Relaxed structures from a DFT study of these cases:
- an O vacancy with added H near the interface of Al2O3 on In-terminated InAs(001)
- an O vacancy near the interface of Al2O3 on In-terminated InAs(001)

They can include metastable forms and reference structures, such as a clean host or a free molecule. Learned potentials proposed many of the starting structures, and made any amorphous part.

A periodic cell (Al62As40H3In48O103, charge +1), relaxed in r2SCAN:
256
Lattice="12.2171 0 0 0 12.2171 0 -0.1269 -0.2775 28.9809" pbc="T T T"
In 3.272 5.448 0.026
In 2.653 0.186 0.325
In 8.966 6.119 0.532
In 6.302 8.736 0.504
In 11.931 9.076 0.518
In 6.164 2.973 0.589
In 9.195 11.877 0.621
As 1.402 4.16 1.436
As 4.468 7.292 1.651
As 4.435 1.447 1.844
As 1.491 10.561 1.783
As 10.761 1.329 1.884
As 10.671 7.381 2.046
As 7.434 10.573 1.996
As 7.595 4.534 2.091
In 0.126 5.787 3.231
In 3.052 8.947 3.212
In 2.915 2.984 3.317
In 9.21 2.92 3.373
In 9.102 9.007 3.389
In 0.064 12.052 3.437
In 5.946 12.135 3.442
In 5.97 6.002 3.467
As 1.575 7.4 4.797
As 1.564 1.38 4.928
As 7.643 1.371 4.869
As 4.5 4.392 4.92
As 10.788 4.391 4.884
As 7.601 7.482 4.927
As 4.514 10.452 4.868
As 10.699 10.502 4.887
In 0.023 8.92 6.35
In 6.117 2.884 6.407
In 9.196 5.923 6.365
In 3.072 5.966 6.449
In 6.109 9.009 6.429
In 3.069 12.022 6.419
In 9.172 12.037 6.397
In 0.028 2.869 6.451
As 4.635 1.309 7.943
As 10.722 1.322 7.932
As 7.688 4.387 7.927
As 10.728 7.413 7.934
As 1.55 10.458 7.904
As 7.651 10.517 7.941
As 1.591 4.38 7.952
As 4.678 7.419 7.971
In 9.161 8.943 9.429
In 3.168 9.005 9.411
In 0.062 12.019 9.428
In 3.126 2.854 9.47
In 9.221 2.858 9.453
In 0.059 5.881 9.457
In 6.188 5.866 9.528
In 6.173 12.037 9.507
As 1.685 7.412 10.871
As 10.697 10.52 10.9
As 1.623 1.292 10.997
As 7.725 1.342 11.02
As 10.833 4.277 10.996
As 7.726 7.401 11.046
As 4.619 10.531 11.025
As 4.684 4.277 11.063
In 0.178 9.052 12.229
In 3.089 5.844 12.472
In 9.393 5.88 12.484
In 6.058 8.887 12.498
In 9.264 12.038 12.523
In 3.172 -0.119 12.622
In 0.105 2.734 12.591
In 6.205 2.739 12.66
As 11.179 7.362 13.756
As 7.731 10.404 13.924
As 1.374 10.666 13.924
As 7.833 4.383 13.995
As 1.709 4.223 14.104
As 4.648 7.266 14.063
As 10.772 1.238 14.234
As 4.819 1.115 14.334
In 2.842 8.888 15.042
In 9.471 8.808 15.053
H 8.421 7.226 15.261
In 3.872 3.321 15.418
H 5.178 4.584 15.545
In 0.172 5.78 15.533
In 9.061 2.707 15.585
In 6.743 6.122 15.678
In 6.661 11.789 15.881
In 12 11.792 15.905
O 7.481 1.482 16.295
O 10.954 9.968 16.27
O 4.11 9.903 16.48
O 10.808 5.846 16.739
O 6.524 8.014 16.664
O 1.52 6.406 17.056
O 1.714 9.213 17.089
O 1.583 12.026 17.12
O 7.984 10.48 17.22
Al 4.945 8.504 17.268
O 3.339 3.854 17.379
O 7.933 5.391 17.366
Al 2.693 10.651 17.415
Al 9.421 6.372 17.527
O 9.535 3.103 17.593
O 4.116 7.023 17.591
O 9.287 8.186 17.583
O 11.579 1.072 17.845
Al 3.022 5.668 17.791
Al 7.55 8.823 17.882
Al 10.667 9.33 17.861
Al 7.238 1.475 18.039
Al 1.183 7.861 18.036
O 6.067 0.153 18.153
Al 0.946 0.737 18.504
O 5.8 9.536 18.534
Al 8.438 4.093 18.594
Al 8.639 11.281 18.634
O 8.722 0.792 18.688
Al 10.37 2.015 18.799
O 6.957 3.034 18.796
O 11.834 8.389 18.793
O 10.343 10.765 18.841
O 3.46 11.152 18.858
Al 2.98 3.249 19.036
Al 5.152 11.161 19.017
O 9.467 5.72 19.246
O 2.465 4.906 19.317
O 1.727 2.054 19.43
O 7.368 7.7 19.366
O 5.386 5.129 19.467
O 2.043 7.458 19.484
O 11.671 3.374 19.693
O 7.987 10.16 19.852
O 0.647 11.815 19.886
Al 6.121 6.554 19.96
O 4.307 2.625 20.075
O 9.297 3.353 20.117
Al 5.833 3.59 20.075
Al 10.739 4.8 20.249
O 12.056 6.081 20.221
Al 11.117 11.592 20.202
Al 6.446 9.141 20.331
O 10.575 1.028 20.416
O 5.061 7.895 20.407
Al 11.522 7.773 20.5
Al 1.59 5.763 20.555
Al 3.328 7.908 20.555
Al 8.843 6.651 20.738
O 9.772 8.153 20.826
O 5.513 10.723 20.776
Al 0.531 2.818 20.987
O 7.26 6.142 21.283
O 2.877 9.447 21.261
Al 1.563 -0.064 21.383
Al 9.867 2.304 21.445
Al 8.876 9.748 21.389
O 3.319 0.047 21.545
O 10.546 10.537 21.52
Al 4.192 1.64 21.607
O 6.651 3.597 21.641
O 1.401 4.251 21.614
O 2.866 6.548 21.581
O 5.905 1.067 21.655
O 9.96 5.562 21.709
O 0.201 8.238 21.907
O 0.966 1.419 22.039
O 7.295 8.853 21.98
Al 4.022 10.613 21.957
O 8.244 11.247 22.261
Al 6.541 11.736 22.288
O 11.247 2.893 22.369
O 0.781 10.942 22.391
Al 1.548 9.329 22.466
O 8.685 1.76 22.573
Al 6.945 2.174 22.665
Al 6.959 5.189 22.748
O 3.805 2.666 22.926
O 5.143 5.189 22.991
Al 3.879 6.432 22.989
Al 11.377 10.813 23.086
O 4.732 7.929 23.175
O 5.315 10.895 23.183
Al 1.279 4.615 23.361
O -0.074 5.689 23.43
Al 6.438 8.176 23.431
Al 8.906 0.19 23.517
O 10.81 0.273 23.47
Al -0.066 1.673 23.521
O 8.423 4.476 23.506
Al 10.23 5.274 23.509
O 2.956 10.442 23.61
O 7.064 0.536 23.827
Al -0.081 7.52 23.765
O 1.717 8.252 23.813
Al 4.699 3.743 23.92
O 7.113 6.639 24.012
O 2.683 5.544 24.062
O 11.487 9.415 24.138
O 6.29 2.886 24.203
O 10.296 6.933 24.238
O 0.887 3.15 24.252
Al 4.226 11.322 24.465
O 6.513 9.093 25.005
Al 2.64 9.183 25.035
O 8.901 11.294 24.954
O 4.477 0.701 25.057
O 0.687 0.862 25.146
Al 8.309 3.66 25.084
O 10.07 4.154 25.202
Al 6.437 1.286 25.367
O 4.459 4.559 25.546
O 0.265 7.529 25.641
Al 7.437 10.468 25.588
Al 3.3 5.933 25.722
O 3.52 7.736 25.748
Al 1.257 2.447 25.83
Al 7.267 6.43 25.807
O 4.172 10.157 25.793
O 8.148 2.023 25.852
Al 11.964 9.305 25.885
Al 10.401 6.979 25.994
O 1.416 10.137 25.997
O 7.228 4.641 26.144
Al 5.14 8.437 26.221
O 6.411 11.749 26.261
O 11.377 10.966 26.355
Al 0.693 11.787 26.377
O 8.707 7.133 26.501
Al 4.053 1.423 26.62
O 2.742 2.453 26.634
O 5.814 6.891 26.629
Al 9.695 11.147 26.575
O 5.606 2.268 26.719
Al 10.871 4.047 26.767
Al 5.632 4.072 26.768
O 10.669 8.516 26.884
O 0.138 3.126 26.971
O 11.331 5.738 26.998
O 8.374 9.989 26.981
O 2.214 5.656 27.072
Al 0.689 6.618 27.136
Al 5.058 10.994 27.138
Al 8.71 1.797 27.563
O 3.982 0.003 27.722
O 9.518 0.237 27.676
Al 9.08 8.594 27.787
O 5.447 9.416 27.757
O 0.96 0.389 27.945
O 10.018 2.937 27.857
H 9.058 5.057 28.022
O 5.001 4.264 28.403
O 0.896 7.668 28.455
O 7.54 1.559 28.806
In 11.905 2.066 28.77
O 8.035 7.745 28.969
O 10.018 9.791 28.951

A periodic cell (Al62As40H3In48O103, charge +1), relaxed in r2SCAN:
256
Lattice="12.2171 0 0 0 12.2171 0 -0.1269 -0.2775 28.9809" pbc="T T T"
In 3.273 5.449 0.032
In 2.665 0.199 0.335
In 6.3 8.738 0.507
In 11.938 9.067 0.542
In 6.156 3.008 0.627
In 8.962 6.129 0.578
In 9.216 11.829 0.636
As 1.372 4.196 1.448
As 4.44 7.321 1.655
As 1.466 10.595 1.8
As 10.718 1.343 1.893
As 4.406 1.49 1.863
As 7.404 10.591 2
As 7.558 4.579 2.133
As 10.639 7.426 2.092
In 3.018 8.982 3.233
In 2.866 3.019 3.341
In 0.092 5.821 3.265
In 9.166 2.943 3.398
In 9.057 9.047 3.438
In 5.92 6.047 3.501
In 0.026 12.086 3.46
In 5.91 12.163 3.451
As 1.52 7.459 4.818
As 7.575 1.418 4.89
As 4.429 4.45 4.944
As 10.727 4.436 4.903
As 4.46 10.508 4.889
As 10.64 10.566 4.921
As 1.498 1.435 4.957
As 7.534 7.539 4.965
In 6.039 2.936 6.43
In 9.137 5.979 6.393
In 12.178 8.98 6.381
In 9.1 12.1 6.435
In 12.169 2.923 6.489
In 3.009 6.038 6.481
In 6.039 9.07 6.473
In 3.005 12.08 6.45
As 7.584 4.476 7.935
As 1.467 10.533 7.934
As 4.549 1.384 7.979
As 10.613 1.411 7.976
As 1.499 4.469 7.969
As 4.57 7.522 8.018
As 10.652 7.486 7.962
As 7.575 10.588 7.981
In 12.173 12.091 9.45
In 3.031 2.956 9.491
In 9.086 2.958 9.487
In -0.012 5.972 9.501
In 6.095 5.965 9.548
In 9.093 9.021 9.475
In 3.058 9.101 9.492
In 6.073 12.096 9.547
As 1.486 1.411 10.985
As 10.696 4.403 11.008
As 1.594 7.49 10.96
As 10.629 10.584 10.955
As 7.574 1.453 11.051
As 4.558 4.423 11.077
As 7.606 7.511 11.079
As 4.515 10.628 11.105
In 0.094 9.11 12.343
In 9.13 -0.094 12.5
In 9.287 6.023 12.512
In 3.052 0.067 12.629
In -0.031 2.864 12.585
In 3.01 5.951 12.601
In 5.957 8.965 12.597
In 5.961 2.817 12.67
As 7.732 4.357 13.922
As 10.91 7.603 13.9
As 7.488 10.667 13.964
As 1.328 10.792 13.96
As 1.566 4.298 14.102
As 10.695 1.26 14.189
As 4.556 7.386 14.231
As 4.405 1.53 14.413
H 8.312 7.475 15.007
In 9.269 9.248 15.188
In 2.972 9.359 15.259
In 0.12 5.967 15.414
In 8.939 2.656 15.499
In 7.007 6.252 15.512
In 5.995 12.029 15.705
In 11.969 11.882 15.904
In 3.471 3.705 15.986
O 7.348 1.466 16.205
O 4.675 10.11 16.25
O 11.068 9.976 16.294
O 10.982 5.642 16.837
O 6.708 7.883 16.824
O 1.552 6.712 16.91
Al 5.221 8.71 17.131
O 1.445 -0.027 17.179
O 8.308 10.185 17.201
O 8.043 5.367 17.308
O 1.899 9.488 17.402
O 2.378 2.565 17.519
O 9.422 3.005 17.509
Al 9.585 6.225 17.551
H 5.111 6.485 17.633
O 4.353 7.092 17.575
O 11.578 1.328 17.715
O 9.478 8.001 17.663
Al 7.265 1.421 17.945
Al 2.889 5.996 17.869
Al 10.716 9.295 17.856
Al 1.062 1.487 18.025
Al 1.239 8.032 18.037
Al 7.78 8.664 18.003
O 6.112 0.087 18.078
Al 1.982 10.995 18.322
Al 8.436 4.032 18.543
O 8.751 0.705 18.604
O 5.899 9.521 18.567
Al 8.719 11.19 18.565
Al 10.261 1.931 18.733
O 6.955 2.969 18.769
O 10.433 10.748 18.811
O 11.941 8.446 18.86
Al 5.196 11.137 18.978
O 3.52 11.254 18.966
O 2.505 4.772 19.145
Al 2.845 3.02 19.153
O 2.353 7.319 19.216
O 9.515 5.608 19.271
O 5.485 5.144 19.417
O 7.487 7.619 19.467
O 11.821 3.427 19.749
O 1.636 1.83 19.79
O 8.074 10.087 19.824
O 0.837 11.424 19.768
O 9.375 3.167 20.011
Al 5.844 3.56 20.036
O 4.302 2.612 20.087
Al 6.22 6.513 20.067
Al 11.282 11.486 20.147
Al 10.85 4.783 20.24
O -0.037 6.088 20.203
O 10.74 0.944 20.338
Al 6.501 9.127 20.34
O 5.135 7.851 20.401
Al 1.651 5.547 20.534
Al 3.406 7.846 20.535
Al 11.582 7.757 20.531
Al 8.904 6.593 20.744
O 5.577 10.701 20.761
O 9.838 8.092 20.852
Al 0.514 2.693 21.078
O 2.918 9.381 21.206
Al 1.611 -0.028 21.251
Al 9.942 2.183 21.391
O 7.342 6.085 21.354
Al 8.934 9.711 21.389
O 2.892 6.458 21.491
O 10.599 10.498 21.483
O 3.357 0.022 21.56
O 5.936 1.036 21.638
Al 4.228 1.601 21.624
O 6.681 3.564 21.596
O 1.483 4.135 21.636
O 10.039 5.487 21.695
O 0.281 8.227 21.901
Al 4.055 10.588 21.903
O 7.334 8.815 21.985
O 0.957 1.305 22.148
O 8.274 11.195 22.25
O 0.828 10.942 22.316
Al 6.569 11.699 22.274
O 11.266 2.808 22.374
O 8.723 1.681 22.502
Al 1.614 9.344 22.473
Al 6.996 2.142 22.624
Al 6.98 5.124 22.783
O 3.817 2.631 22.928
O 5.152 5.139 22.951
Al 3.881 6.377 22.955
Al 11.441 10.788 23.04
O 4.751 7.865 23.109
O 5.327 10.861 23.158
Al 1.311 4.554 23.379
O -0.026 5.65 23.407
Al 6.453 8.123 23.421
Al 8.931 0.133 23.51
O 10.819 0.213 23.481
O 8.461 4.424 23.502
Al 10.278 5.224 23.506
Al -0.061 1.592 23.582
O 2.969 10.377 23.565
O 7.095 0.507 23.804
Al -0.019 7.491 23.753
O 1.77 8.207 23.791
Al 4.722 3.703 23.911
O 2.706 5.511 24.045
O 7.106 6.581 24.031
O 11.543 9.397 24.107
O 6.324 2.863 24.158
O 10.337 6.893 24.214
O 0.883 3.113 24.279
Al 4.221 11.286 24.427
O 4.473 0.661 25.026
O 6.508 9.049 24.99
Al 2.651 9.147 25.038
O 8.903 11.249 24.957
Al 8.344 3.626 25.09
O 0.667 0.84 25.196
O 10.107 4.123 25.197
Al 6.458 1.253 25.341
O 4.487 4.537 25.525
O 0.302 7.518 25.628
Al 7.435 10.428 25.577
Al 3.325 5.906 25.714
O 3.549 7.705 25.731
O 8.166 1.986 25.833
Al 7.272 6.383 25.823
O 4.167 10.133 25.767
Al 1.26 2.424 25.862
Al 11.97 9.288 25.866
Al 10.41 6.949 25.97
O 1.424 10.119 25.986
O 7.249 4.595 26.149
Al 5.158 8.402 26.222
O 6.41 11.718 26.235
O 11.375 10.938 26.368
Al 0.689 11.758 26.411
O 8.721 7.08 26.495
Al 4.063 1.388 26.593
O 2.763 2.431 26.627
O 5.824 6.855 26.642
Al 9.686 11.102 26.59
O 5.611 2.238 26.667
Al 5.641 4.032 26.763
Al 10.894 4.029 26.771
O 10.66 8.496 26.834
O 0.169 3.132 27.01
O 11.349 5.725 26.975
O 8.356 9.941 26.974
O 2.231 5.649 27.062
Al 0.702 6.609 27.129
Al 5.052 10.971 27.113
Al 8.701 1.776 27.56
O 3.985 -0.02 27.711
O 9.465 0.194 27.685
O 5.444 9.396 27.74
O 10.03 2.9 27.829
Al 9.084 8.555 27.768
O 0.957 0.379 27.966
H 9.14 5.04 28.095
O 4.99 4.243 28.387
O 0.882 7.661 28.45
O 7.512 1.627 28.788
In 11.905 2.07 28.802
O 10.03 9.766 28.914
O 8.024 7.731 28.953

A periodic cell (Al62As40H3In48O103, net moment 1 μB), relaxed in r2SCAN:
256
Lattice="12.2171 0 0 0 12.2171 0 -0.1269 -0.2775 28.9809" pbc="T T T"
In 3.239 5.428 0.016
In 2.651 0.16 0.332
In 8.962 6.112 0.515
In 6.292 8.708 0.471
In 11.929 9.043 0.514
In 6.129 2.946 0.59
In 9.193 11.835 0.624
As 1.4 4.115 1.449
As 4.47 7.251 1.634
As 1.495 10.52 1.783
As 10.754 1.264 1.912
As 4.428 1.402 1.858
As 10.675 7.337 2.04
As 7.428 10.52 1.99
As 7.602 4.498 2.059
In 0.107 5.723 3.234
In 3.049 8.888 3.201
In 2.898 2.924 3.331
In 9.187 2.86 3.362
In 9.09 8.946 3.383
In 5.935 12.07 3.438
In 5.966 5.946 3.451
In 0.061 11.98 3.452
As 1.578 7.323 4.776
As 1.56 1.305 4.941
As 7.631 1.298 4.857
As 4.506 4.318 4.906
As 10.775 4.308 4.876
As 7.601 7.407 4.924
As 4.516 10.375 4.862
As 10.699 10.416 4.885
In 0.028 8.825 6.341
In 6.098 2.789 6.407
In 9.184 5.828 6.364
In 3.048 5.863 6.434
In 6.105 8.925 6.432
In 3.063 11.926 6.422
In 9.153 11.945 6.381
In -0.007 2.769 6.456
As 4.644 1.187 7.945
As 10.683 1.216 7.93
As 1.573 4.266 7.94
As 7.676 4.282 7.912
As 4.65 7.324 7.934
As 10.758 7.289 7.912
As 1.54 10.364 7.899
As 7.674 10.408 7.944
In 3.091 2.709 9.45
In 9.218 8.823 9.41
In 3.151 8.89 9.401
In 0.021 11.904 9.422
In 9.167 2.729 9.467
In 0.042 5.739 9.479
In 6.154 5.769 9.482
In 6.189 11.913 9.523
As 1.694 7.271 10.866
As 10.739 10.361 10.932
As 1.556 1.178 10.983
As 10.8 4.123 10.999
As 4.655 4.165 10.983
As 7.75 7.266 10.96
As 4.662 10.345 11.004
As 7.712 1.212 11.071
In 0.167 8.82 12.286
In 9.271 5.674 12.45
In 3.117 5.709 12.463
In 6.212 8.768 12.495
In 3.152 11.935 12.497
In 6.072 2.617 12.631
In 9.286 11.872 12.553
In 0.058 2.601 12.655
As 10.991 7.207 13.744
As 1.634 10.275 13.931
As 7.769 4.133 14.004
As 4.854 7.022 13.958
As 7.647 10.408 14.008
As 1.588 4.253 14.077
As 4.454 1.224 14.201
As 10.945 0.894 14.262
H 8.259 7.216 14.993
In 9.452 8.833 14.999
In 3.334 8.765 15.144
In 9.036 2.285 15.346
In 0.1 5.819 15.54
In 6.933 6.07 15.597
In 5.965 11.816 15.619
In 3.529 3.397 15.685
In 0.197 11.289 15.85
O 7.355 1.169 15.993
O 4.807 10.045 16.038
O 11.024 9.763 16.207
H 3.528 5.216 16.729
O 10.927 5.206 16.837
O 6.578 7.762 16.869
O 1.27 6.919 16.956
O 3.794 7.781 17.153
Al 5.204 8.793 17.197
O 1.243 0.233 17.295
O 8.931 2.699 17.375
O 2.398 2.78 17.403
O 9.509 7.777 17.362
O 8.056 5.336 17.492
O 1.368 9.873 17.549
O 8.554 9.949 17.46
Al 9.693 6.041 17.625
Al 7.228 1.39 17.745
Al 2.825 6.365 17.738
Al 10.453 9.358 17.806
O 5.986 0.116 17.92
Al 0.926 1.845 17.927
O 11.458 1.974 17.868
Al 7.869 8.368 17.852
Al 1.035 8.275 18.075
Al 8.158 3.845 18.442
Al 1.81 11.275 18.485
O 8.589 0.629 18.614
O 5.86 9.663 18.568
Al 9.969 1.89 18.741
O 6.673 2.864 18.658
Al 8.7 11.151 18.704
O 10.468 10.87 18.82
O 11.676 8.481 18.876
O 3.435 11.351 18.946
Al 2.874 3.302 19.027
Al 5.118 11.253 18.96
O 2.502 5.042 19.064
O 2.245 7.571 19.224
O 5.523 5.191 19.395
O 9.75 5.96 19.394
O 7.53 7.719 19.467
O 1.552 2.261 19.639
O 9.144 3.211 19.823
Al 5.786 3.598 20.024
Al 6.223 6.591 20.015
O 8.018 10.266 20.019
O 0.77 11.68 19.974
O 4.196 2.755 20.102
Al 11.186 11.655 20.215
O 0.043 6.254 20.306
O 5.128 7.946 20.316
Al 6.499 9.26 20.303
O 10.569 1.071 20.361
Al 10.913 5.113 20.423
O 11.46 3.506 20.511
Al 1.744 5.772 20.515
Al 3.396 8.049 20.481
Al 11.51 7.919 20.568
Al 8.886 6.728 20.817
O 5.504 10.835 20.758
O 9.789 8.232 21.022
Al 0.741 2.893 21.059
O 2.887 9.54 21.236
Al 10.011 2.521 21.382
O 7.309 6.188 21.351
Al 1.489 0.062 21.513
O 2.956 6.653 21.468
Al 8.888 9.811 21.508
O 3.249 0.183 21.629
Al 4.174 1.745 21.643
O 6.639 3.66 21.577
O 1.625 4.315 21.623
O 10.563 10.634 21.555
O 5.868 1.163 21.666
O 9.961 5.592 21.814
O 0.251 8.38 21.915
Al 4.027 10.743 21.921
O 7.274 8.895 21.998
O 0.757 1.52 22.159
Al 6.551 11.834 22.279
O 8.699 1.767 22.351
O 8.226 11.258 22.375
Al 1.588 9.434 22.511
O 0.787 11.044 22.538
Al 7.007 2.265 22.62
Al 6.983 5.208 22.779
O 3.735 2.769 22.948
Al 3.916 6.503 22.937
O 10.893 3.09 22.957
O 5.158 5.241 22.969
O 4.75 7.991 23.142
Al 11.359 10.862 23.143
O 5.31 11.007 23.169
Al 1.399 4.662 23.391
O 0.047 5.716 23.36
Al 6.451 8.207 23.43
Al 8.921 0.296 23.477
O 10.782 0.318 23.544
O 8.389 4.41 23.547
Al 10.351 5.038 23.544
O 2.974 10.47 23.601
Al 11.987 1.811 23.69
O 7.1 0.668 23.801
Al -0.053 7.514 23.779
O 1.741 8.298 23.814
Al 4.695 3.811 23.919
O 2.759 5.646 24.04
O 7.109 6.663 24.036
O 6.253 2.936 24.179
O 11.444 9.421 24.16
O 0.965 3.244 24.326
O 10.389 6.798 24.267
Al 4.224 11.371 24.461
O 6.509 9.136 25
Al 2.637 9.229 25.049
O 8.879 11.39 24.958
O 4.438 0.754 25.055
Al 8.302 3.703 25.16
O 0.584 0.974 25.251
Al 6.426 1.353 25.343
O 10.018 4.218 25.366
O 4.455 4.6 25.555
Al 7.443 10.516 25.564
Al 3.341 6.008 25.722
O 0.336 7.561 25.653
Al 7.252 6.457 25.822
O 3.533 7.802 25.761
O 4.171 10.209 25.793
O 8.124 2.066 25.901
Al 1.247 2.534 25.913
Al 11.958 9.312 25.889
Al 10.397 6.936 26.002
O 1.404 10.195 25.987
O 7.196 4.678 26.19
Al 5.15 8.498 26.217
O 6.4 11.792 26.224
O 11.359 10.966 26.378
Al 0.654 11.828 26.403
O 8.704 7.155 26.49
Al 9.68 11.206 26.546
Al 4.037 1.451 26.631
O 5.803 6.944 26.641
O 5.59 2.295 26.717
O 2.724 2.476 26.734
Al 5.606 4.089 26.785
Al 10.832 4.092 26.911
O 10.691 8.483 26.892
O 8.394 10.008 26.95
O 0.115 3.178 27.065
O 2.241 5.682 27.055
O 11.365 5.774 27.058
Al 0.718 6.65 27.144
Al 5.069 11.041 27.132
Al 8.69 1.799 27.606
O 3.985 0.031 27.732
O 9.517 0.248 27.701
Al 9.088 8.601 27.762
O 5.461 9.465 27.755
O 0.941 0.379 27.991
O 10 2.926 27.967
H 9.102 5.087 27.984
O 4.981 4.262 28.421
O 0.949 7.667 28.487
O 7.499 1.519 28.82
In 11.894 2.043 28.825
O 8.034 7.735 28.941
O 10.012 9.754 28.966
